Calculated properties

scalar-relativistic PBE0 gives an isolated neutral Lu–Hg atom pair (lowest electronic state found, relative to the separated-atom limit) (remark: not checked against measurements) an interaction energy ΔE$_{int}$ at 1.6 Å of 24.86 eV, an interaction energy ΔE$_{int}$ at 1.8 Å of 11.66 eV, an interaction energy ΔE$_{int}$ at 2 Å of 5.336 eV, an interaction energy ΔE$_{int}$ at 2.2 Å of 2.256 eV, an interaction energy ΔE$_{int}$ at 2.4 Å of 0.754 eV and an interaction energy ΔE$_{int}$ at 2.6 Å of 0.053 eV.

scalar-relativistic MP2 predicts that an isolated neutral Os–Hg atom pair (lowest electronic state found, relative to the separated-atom limit) (remark: not checked against measurements; lacks spin-orbit coupling, which matters here) has an interaction energy ΔE$_{int}$ at 2.2 Å of 1.585 eV.

scalar-relativistic LDA gives an isolated pair of neutral Lu and Pb atoms (lowest electronic state found, relative to the separate atoms) (remark: not checked against measurements; lacks spin-orbit coupling, which matters here) an interaction energy ΔE$_{int}$ at 1.2 Å of 136.1 eV, an interaction energy ΔE$_{int}$ at 1.3 Å of 89.75 eV, an interaction energy ΔE$_{int}$ at 1.4 Å of 59.42 eV, an interaction energy ΔE$_{int}$ at 1.5 Å of 39.27 eV, an interaction energy ΔE$_{int}$ at 1.6 Å of 25.77 eV and an interaction energy ΔE$_{int}$ at 1.8 Å of 10.48 eV.